Simulation summary

Formula  Symmetry  Case  Functional  E_strain [meV/atom]  Uniaxial stress σ (positive in tension) [GPa]
Al2GaInO6  R3  uniaxial [11-20] strain of +3%, laterally clamped  MACE-MPA-0 (machine-learned potential)  9.645  9.998